Simulation summary

crystal, symmetry, functional, total magnetic moment per atom [μB/atom]
CsScMnI6, "P312, no. 149", MGGAC, 0.56